CaGa4O7 (C2/c), P substituting for O (site 1 of 4), 1 in 14; DD-r²SCANH; computed gap between filled and empty levels: 0.000 eV
K2IrF6 (P-3m1), neutral V_F center, supercell of 27 atoms; HSE06; computed gap between filled and empty levels: 0.555 eV; net spin moment of the cell: 2 μB; largest spin moment on one atom: 0.787 μB
Ta3Nb3AsP5 (Cm); HSE06; computed gap between filled and empty levels: 0.091 eV
Sn4SeTe3 (Cmmm), Br_Se center, site fraction 1/4; PBEsol; computed gap between filled and empty levels: 0.000 eV
CuB2C8N8, P_N center (site 1 of 3) in a sheet, site fraction 1/8; PBEsol; computed gap between filled and empty levels: 0.948 eV
In3Ga3Al2As8 (R3m), neutral Al_In center (site 1 of 3), supercell of 64 atoms; PBEsol; computed gap between filled and empty levels: 0.000 eV
In4PAsSb2 (I-42m), neutral V_As center, supercell of 32 atoms; r2SCAN; computed gap between filled and empty levels: 0.000 eV
Mo8Ga40Ge (R-3), neutral Ga vacancy (site 1 of 8), 49-atom cell; HSE06; computed gap between filled and empty levels: 0.000 eV
BaInSnH (P3m1), Si substituting for In, 1 in 9; WC; computed gap between filled and empty levels: 0.000 eV
Zr2Sn3S5Se5 (P3m1), As_Se center (site 5 of 5), site fraction 1/15; HSE06+D3(BJ); computed gap between filled and empty levels: 0.000 eV
Cu2CdGeSe4 (Pmn21), Te_Se center (site 3 of 3), site fraction 1/16; HSE06; computed gap between filled and empty levels: 0.959 eV
Mo2VReTe8 (Imm2), neutral Mo_i center, supercell of 24 atoms; HSE06 (remark: doubtful: the moment doesn't fit the electron count, so bands are partly filled on this k-mesh); computed gap between filled and empty levels: 0.000 eV; net spin moment of the cell: 1 μB; largest spin moment on one atom: 1.552 μB
Li6NCl3 (P-3m1), neutral V_Li center (next to 3 Li and 3 N), supercell of 40 atoms; DSH; computed gap between filled and empty levels: 0.000 eV; net spin moment of the cell: 1 μB; largest spin moment on one atom: 0.482 μB
In2Al5Sb7 (I-4m2), neutral V_Sb center (site 4 of 4), supercell of 28 atoms; PBEsol+D3(BJ); computed gap between filled and empty levels: 0.000 eV
Ir3In7 (Im-3m), Ni_Ir center, site fraction 1/12; PBEsol; computed gap between filled and empty levels: 0.000 eV
In4Al2As5Sb (P3m1), neutral In_As center (site 1 of 5), supercell of 36 atoms; vdW-DF2; computed gap between filled and empty levels: 0.000 eV
Co3Se4O10Cl2 (C2/m), neutral V_O center (site 2 of 3), supercell of 38 atoms; PBEsol; computed gap between filled and empty levels: 0.099 eV
Ag2ZnSnS4 (I-42m), I substituting for S, 1 in 16; LDA; computed gap between filled and empty levels: 0.000 eV
PbSnSeTe (Pmm2), Bi_Te center (next to 4 Pb and 2 Sn), site fraction 1/8; PBEsol; computed gap between filled and empty levels: 0.000 eV
Sn2Pt2S3Se5 (P3m1); HSE06; computed gap between filled and empty levels: 0.094 eV
lithium niobate-type MgTiO3, Ir_Ti center, dopant: Ir, 12.5%; PBEsol; computed gap between filled and empty levels: 0.000 eV
In3Ga3Se5Te (P3m1), neutral Ga vacancy (site 1 of 3), 48-atom cell; LDA; computed gap between filled and empty levels: 0.000 eV
CoAsTe (P213), S substituting for As, 1 in 16; HLE17; computed gap between filled and empty levels: 0.000 eV
Nb3Se5 (P1), neutral V_Nb center (site 5 of 6), supercell of 48 atoms; PBEsol; computed gap between filled and empty levels: 0.000 eV
AgC4N3 (Ima2), As_C center (site 3 of 3), site fraction 1/32; HSE06+D3(BJ); computed gap between filled and empty levels: 1.345 eV; net spin moment of the cell: 1 μB; largest spin moment on one atom: 0.410 μB
In8PAs3Sb4 (Pmm2), Si_In center (site 8 of 8), site fraction 1/16; HSE06; computed gap between filled and empty levels: 0.000 eV
MgV2HfO6 (R3), neutral v_Mg center, supercell of 40 atoms; r2SCAN; computed gap between filled and empty levels: 0.000 eV
LaAuSb (P63/mmc), Sn_Sb center, site fraction 1/12; r2SCAN; computed gap between filled and empty levels: 0.000 eV
half-Heusler NaCdAs, Hg_Cd center, dopant: Hg, 25%; r2SCAN; computed gap between filled and empty levels: 0.000 eV
Mg2Cd2Se3Te (C2), Sb_Se center (site 2 of 2), site fraction 1/12; HSE06; computed gap between filled and empty levels: 0.000 eV
In5Ga3TeSe7 (Pm), As_Se center (site 1 of 7), dopant: As, 3.57%; optPBE-vdW; computed gap between filled and empty levels: 0.000 eV
ScTl2BiSe4 (P2/m), neutral Bi_Tl center (site 1 of 2), supercell of 32 atoms; HSE06; computed gap between filled and empty levels: 0.362 eV; net spin moment of the cell: 0.000 μB; largest spin moment on one atom: 0.000 μB